Calculated properties

compound, space group, case, theory, remark, result
orthorhombic GeS2, -, at 300 K, r2SCAN+rVV10, -, lattice thermal conductivity within one 100 nm grain (a) 1.2 W/(m K); lattice thermal conductivity within one 100 nm grain (b) 0.87 W/(m K); lattice thermal conductivity within one 100 nm grain (c) 0.46 W/(m K)
CsC4O3N2H4I, "P-1, no. 2", p-type carriers, r2SCAN with spin–orbit coupling, -, Seebeck coefficient at 600 K (doping 1e+18 per cm³) 731 μV/K; Seebeck coefficient at 600 K (doping 1e+19 per cm³) 532 μV/K; Seebeck coefficient at 600 K (doping 1e+20 per cm³) 333 μV/K; Seebeck coefficient at 600 K (doping 1e+21 per cm³) 131 μV/K
CdSnSbAs, I212121, at 300 K, r2SCAN+rVV10, -, cubic forces at classical thermal displacements percent of harmonic 20; four phonon percent of heat carrying phonons scattering 19; tunnelling percent of conductivity 2
SmBi2O4I, "P4/mmm, no. 123", at 300 K, DFT-r2SCAN, -, frequency below which heat is carried (50%) 62 cm-1; frequency below which heat is carried (90%) 258 cm-1
beta-SrNH, -, -, DFT-r2SCAN, -, formation energy -0.82 eV/atom
TaMoN, P4/nmm, -, DFT-r2SCAN, "Its bands change steeply within kT of the Fermi level, as in a semimetal, so the values depend strongly on where the functional puts the bands' edges", resistivity rise at 300 K 0.39 % per K; resistivity at 77 K 1.7 μΩ cm; resistivity of 8nm wire along best of three axes at 300 K 24 μΩ cm; current weighted mean free path at 300 K 15 nm; Drude lifetime at 300 K 13 fs; electronic thermal conductivity by Wiedemann Franz at 300 K 59 W/(m K)
BaSr4Te5, I4/mmm, electrons, r2SCAN with spin–orbit coupling, -, Seebeck coefficient at 900 K (doping 1e+18 per cm³) -606 μV/K; Seebeck coefficient at 900 K (doping 1e+19 per cm³) -408 μV/K; Seebeck coefficient at 900 K (doping 1e+20 per cm³) -219 μV/K; Seebeck coefficient at 900 K (doping 1e+21 per cm³) -72 μV/K
La3SnO6, "R-3, no. 148", p-type carriers, r2SCAN with spin–orbit coupling, "The holes are so heavy that they may hop rather than move in bands, which the calculation assumes", Seebeck coefficient at 300 K (doping 1e+18 per cm³) 736 μV/K; Seebeck coefficient at 300 K (doping 1e+19 per cm³) 538 μV/K; Seebeck coefficient at 300 K (doping 1e+20 per cm³) 339 μV/K; Seebeck coefficient at 300 K (doping 1e+21 per cm³) 132 μV/K